Compound & Symmetry & Theory & Remark & Mixing energy relative to AuAg2 and CuAg2 in the Immm structure [meV per atom] \\
\hline
Cu3AuAg8 & C2/m, No. 12 & r²SCAN & doubtful: the cell and its end members may not have kept one structure & 21.10 \\